DFT results

Pr$_{2}$Pd$_{3}$Ge$_{5}$ (praseodymium palladium germanide) (Ibam) by r²SCAN -> free-carrier plasma frequency 3.09 eV, r.m.s. Fermi speed 4.64 ×10⁵ m/s, λ × ρ$_{0}$ 27.1 ×10⁻¹⁶ Ω m², smallest intraband plasma frequency 2.46 eV, ħω_p (max) 3.45 eV, electrical resistivity times electron mean free path (ρ·λ) for transport along the best axis 22.4 ×10⁻¹⁶ Ω m²
LaGd2Mg3CdIn2 (Amm2) by r²SCAN -> free-carrier plasma frequency 1.81 eV, r.m.s. Fermi speed 2.79 ×10⁵ m/s, λ × ρ$_{0}$ 45.3 ×10⁻¹⁶ Ω m², smallest intraband plasma frequency 1.14 eV, ħω_p (max) 2.66 eV, electrical resistivity times electron mean free path (ρ·λ) for transport along the best axis 22.8 ×10⁻¹⁶ Ω m²